Calculated properties

[DFT (r2SCAN)] Dy6Fe2In in Immm: incompressibility = 54 GPa
[r2SCAN with independent particles and HSE06's gap] MgSnP2 in I-42d, gap: HSE06, wavelength: 589, thickness: 500: spread of the absorption onset energy E_onset between polarisations = 0.10 eV, α at λ = 589 nm = 0.00 per μm, maximum theoretical power conversion efficiency (PCE) of a solar absorber layer 500 nm thick = 15.2 %, ε∞ (IPA) = 7.95
[DFT (r2SCAN)] Ba-Ag-Zn compound Ba6Ag2Zn in Fmmm: formation energy per atom = -0.16 eV per atom
[r2SCAN+rVV10] barium bismuth niobium oxide (Ba2BiNbO6) in C2/m: formation energy per atom = -2.76 eV per atom
[hybrid DFT (HSE06)] ordered Mg0.75Zn0.25S in P-43m: formation energy per atom = -1.41 eV per atom
[DFT (r2SCAN)] Sc2TiGeN2 in P63/mmc: formation energy per atom = -1.61 eV per atom
[DFT (r2SCAN)] dolomite-type BaTi(BO3)2: ρ = 4.18 g cm⁻³, formation energy ΔEcp relative to the most competing phases = -8 meV per atom, cohesive energy = 6.67 eV per atom
[the Bethe-Salpeter equation (on r2SCAN's bands)] praseodymium molybdenum oxide (Pr6MoO12) in R-3: BSE-calculated electron–hole binding energy of the lowest-lying spin-singlet exciton = 0.864 eV, energy of the lowest singlet exciton relative to the lowest triplet = 309.6 meV, energy spacing from the lowest singlet exciton (S1) to the first nondark one = 304 meV